Calculations on chalcopyrite CdSnP2 with derived from HSE06 and from an estimate of the branch point (r2SCAN+rVV10) yield a shifted branch point energy E_BP measured from the valence band edge of 0.476 eV.
Calculations on the cubic BAs(111)B/rhombohedral KTbS2(0001) interface, coincidence cell 2 with r2SCAN+rVV10 yield an ideal work of separation (W_sep) of 0.415 J m⁻², a minimum atom–atom distance between film and substrate of 3.30 angstrom and an interfacial dipole of 3.51 eV.
With r2SCAN with HSE06 band edges, we obtain for NiGe on ZnS(001) (remark: this method failed a lab check: a barrier's change between two contacts on one III–V crystal; this method failed a lab check: a barrier's change between two nitrides or other such compounds on Si or Ge) an n-type barrier height of 1.56 eV and a p-type barrier height of 1.80 eV.
Calculations on the tetragonal HfH2(101)/fcc Cu(111) interface with r2SCAN+rVV10 yield an ideal work of separation (W_sep) of 2.66 J m⁻², a minimum atom–atom distance between film and substrate of 1.94 angstrom and a contact potential difference Φ(film) − Φ(substrate) of -1.19 eV.
Calculations on Yb3Si5 on BeTe(001) with r2SCAN with HSE06 band edges (remark: this method failed a lab check: a barrier's change between two contacts on one III–V crystal; this method failed a lab check: a barrier's change between two nitrides or other such compounds on Si or Ge) yield an n-type barrier height of 1.43 eV and a p-type barrier height of 0.979 eV.
With r2SCAN+rVV10, we obtain for Fm-3m HfO2(111) on P63/mmc Na3Sb(0001) an ideal work of separation (W_sep) of 0.354 J m⁻², a minimum atom–atom distance between film and substrate of 2.40 angstrom and an interfacial dipole of 0.366 eV.
Calculations on a Sc5Si3/SiGe(001) Schottky contact with r2SCAN with HSE06 band edges yield an n-type barrier height of 0.347 eV and a p-type barrier height of 0.687 eV.
Calculations on the Cu(111)–orthorhombic perovskite-type SrHfO3(001) interface with r2SCAN+rVV10 with HSE06 band edges yield an n-type barrier height of 2.25 eV.
With r2SCAN+rVV10 with HSE06 band edges, we obtain for the B2 PrCd(100)/rhombohedral Ba3Nb2O8(01-12) interface (remark: this method failed a lab check: a barrier's change between two metals on one substrate; 4f levels left out) an n-type barrier height of 1.16 eV and a p-type barrier height of 5.03 eV.
Calculations on orthorhombic SrBi2Ta2O9(100) grown on cubic Ge(100) with r2SCAN+rVV10 with HSE06 band edges yield an E_v(film) - E_v(substrate) of -3.25 eV and an E_c(film) - E_c(substrate) of -0.188 eV.
With r2SCAN+rVV10, we obtain for the tetragonal NbPd3(001)/cubic TaN(100) interface an ideal work of separation (W_sep) of 3.48 J m⁻², a minimum atom–atom distance between film and substrate of 2.10 angstrom and a contact potential difference Φ(film) − Φ(substrate) of 1.67 eV.
Calculations on a Lu3Re electrode on HfO2 with r²SCAN (remark: a learned potential made the glass) yield a work function of the separated electrode of 3.09 eV and a W_sep (unrelaxed) of 3.78 J m⁻².
Calculations on the rhombohedral RbSmSe2(10-14)/orthorhombic BaBr2(001) interface with r2SCAN+rVV10 yield an ideal work of separation (W_sep) of 0.417 J m⁻², a minimum atom–atom distance between film and substrate of 3.07 angstrom and an interfacial dipole of -0.273 eV.
With r2SCAN+rVV10, we obtain for the orthorhombic ThS2(011)/rhombohedral ZnCO3(10-14) interface an ideal work of separation (W_sep) of 0.794 J m⁻², a minimum atom–atom distance between film and substrate of 2.39 angstrom and an interfacial dipole of -0.0883 eV.
With r2SCAN+rVV10 with HSE06 band edges, we obtain for P63mc MoN(10-10) on F-43m BeS(110) (remark: this method failed a lab check: a barrier's change between two metals on one substrate) an n-type barrier height of 1.88 eV and a p-type barrier height of 2.20 eV.
With r2SCAN+rVV10, we obtain for the body-centered cubic Li(111)/cubic TmAu(111) interface, coincidence cell 3 an ideal work of separation (W_sep) of 1.88 J m⁻², a minimum atom–atom distance between film and substrate of 2.65 angstrom and a contact potential difference Φ(film) − Φ(substrate) of -0.773 eV.
Calculations on monolayer YOBr stacked on monolayer In2Se3-oct with r2SCAN+rVV10 yield a binding energy between the layers of 11.0 meV Å⁻², an interface spacing of 3.54 angstrom and an interfacial dipole of -0.0881 eV.
With r2SCAN+rVV10, we obtain for the tetragonal MnPd(001)/cubic PbS(100) interface (remark: this method failed a lab check: work of separation) an ideal work of separation (W_sep) of 1.33 J m⁻².
Calculations on the L12-ordered CuAu3(110)/trigonal CaMg2N2(10-11) interface, coincidence cell 2 with r2SCAN+rVV10 yield a minimum atom–atom distance between film and substrate of 1.91 angstrom and an interfacial dipole of 2.12 eV.
Calculations on Cmcm ScGe(111) on F-43m HoNiSb(110) with r2SCAN+rVV10 yield a minimum atom–atom distance between film and substrate of 2.34 angstrom and an interfacial dipole of 0.555 eV.
Calculations on the face-centered cubic Pt(110)/cubic Cu3TaS4(110) interface, coincidence cell 2 with r2SCAN+rVV10 with HSE06 band edges (remark: this method failed a lab check: a barrier's change between two metals on one substrate) yield an n-type barrier height of 1.56 eV and a p-type barrier height of 1.29 eV.
Calculations on the cubic ZnTe(110)/hexagonal MoSe2(0001) interface with r2SCAN+rVV10 yield an ideal work of separation (W_sep) of 0.212 J m⁻², a minimum atom–atom distance between film and substrate of 3.56 angstrom and an interfacial dipole of -0.0712 eV.
Calculations on the (010) surface of In3AsP2 (Cc) with r2SCAN+rVV10 yield a γ_surf of 0.76 J m⁻².
With r2SCAN+rVV10 with HSE06 band edges, we obtain for rhombohedral Ba2NF(10-14) grown on cubic InP(100), coincidence cell 2 an E_v(film) - E_v(substrate) of 0.0170 eV and an E_c(film) - E_c(substrate) of 0.474 eV.
Calculations on the cubic LaRh2(110)/rhombohedral BiFeO3(11-20) interface with r2SCAN+rVV10 (remark: this method failed a lab check: work of separation) yield an ideal work of separation (W_sep) of 2.96 J m⁻².
With r2SCAN+rVV10, we obtain for the L12 ScRh3(111)/apatite Ca5P3O12F(0001) interface (remark: this method failed a lab check: work of separation) an ideal work of separation (W_sep) of 1.21 J m⁻².
Calculations on the orthorhombic Ag2O3(010)/rhombohedral LaAlO3(11-20) interface, coincidence cell 2 with r2SCAN+rVV10 yield an ideal work of separation (W_sep) of 2.16 J m⁻², a minimum atom–atom distance between film and substrate of 1.97 angstrom and an interfacial dipole of 0.186 eV.
With r2SCAN+rVV10 with HSE06 band edges, we obtain for stannite-type Ag2ZnSnS4(103) grown on zircon-type HfSiO4(101) an E_v(film) - E_v(substrate) of 2.80 eV and an E_c(film) - E_c(substrate) of -3.16 eV.
With r2SCAN+rVV10 with HSE06 band edges, we obtain for P63/mmc InGaO3(10-10) on R-3m NaYS2(0001) an E_v(film) - E_v(substrate) of -1.73 eV and an E_c(film) - E_c(substrate) of -1.62 eV.
With r2SCAN+rVV10 with HSE06 band edges, we obtain for t-ZrO2(001) grown on hexagonal ZnO(10-10) an E_v(film) - E_v(substrate) of -1.34 eV and an E_c(film) - E_c(substrate) of 1.83 eV.
With r2SCAN+rVV10, we obtain for the hexagonal TaSi2(0001)/TiSi2(010) (Fddd) interface, coincidence cell 2 an ideal work of separation (W_sep) of 4.32 J m⁻², a minimum atom–atom distance between film and substrate of 2.30 angstrom and a contact potential difference Φ(film) − Φ(substrate) of -0.248 eV.
With r²SCAN, we obtain for the (101) surface of Co6GaGe (P4/mmm) a γ_surf of 2.14 J m⁻².